{"formula": "BN", "sg": "F-43m", "case": "interstitial H next to interstitial H, charge +1, spin 1/2, about C3v symmetry, nucleus: H with 1 N at 0.98 Å and 1 B at 1.42 Å, part of the defect, 2.73 Å from the atom with the most spin", "xc": "DD-PBE0 on HSE06 geometries", "remark": "this charge is never the stable one", "A_iso(¹H) [MHz]": -9.98, "T(¹H) (A∥ = A_iso + 2T) [MHz]": 11.1, "Voronoi spin population of the atom [electrons]": 0.015}
{"formula": "monoclinic zirconium oxide", "case": "aluminum–hydrogen defect pair (Al_Zr–H_i), charge +1, spin 1/2, about C1 symmetry, nucleus: H with 1 O at 0.97 Å, part of the defect, 3.08 Å from the atom with the most spin", "xc": "HSE", "remark": "a lower, rearranged state exists", "A_iso(¹H) [MHz]": -0.76, "T(¹H) (A∥ = A_iso + 2T) [MHz]": 2.22, "Voronoi spin population of the atom [electrons]": 0.000}
{"formula": "A-lanthanum(III) oxide", "case": "vacancy–hydrogen defect pair (Va_O–H_i), charge -3, spin 1, on the O site with 4 La at a mean 2.39 Å, about C3v symmetry, nucleus: H with 4 La at 2.28 to 2.38 Å, part of the defect, 2.28 Å from the atom with the most spin", "xc": "DD-PBE0 on HSE06 geometries", "remark": "not fully relaxed", "A_iso(¹H) [MHz]": -2.72, "T(¹H) (A∥ = A_iso + 2T) [MHz]": -0.49, "Voronoi spin population of the atom [electrons]": 0.042}